First-principles data

Within r2SCAN+rVV10, the (001) surface of MoPt2 intermetallic [Immm] (16.5 Å film) is found to have a work function Φ of 5.58 eV.
The (11-20) surface of ZnAl intermetallic [R-3m] (5.7 Å film) was studied in WC, where its work function Φ equals 4.06 eV.
Within r2SCAN+rVV10, the (001) surface of ordered Ta0.6Nb0.4 [C2/m] (5.1 Å film) is found to have a work function Φ of 3.92 eV.
Within DFT (PBE), the (10-10) surface of Mo3CrN4 [P-3m1] (9.8 Å film) (remark: doubtful) is found to have a work function Φ of 4.73 eV.
The (100) surface of platinum indium arsenide (Pt2InAs) [Pmn21] (5.6 Å film) was studied in DFT (PBEsol), where its work function Φ equals 4.75 eV.
The (11-20) surface of BeGeAs2 [R3m] (5.7 Å film) was studied in PBE+rVV10L, where its work function Φ equals 5.34 eV.
The (110) surface of indium lithium oxide (InLiO) [P4/mmm] (6.2 Å film) was studied in DFT (PBE), where its work function Φ equals 3.73 eV.
I substituting for Te in a sheet of HfSeTe (14.3% I) was studied in PW91 (remark: doubtful), where its work function Φ equals 4.53 eV.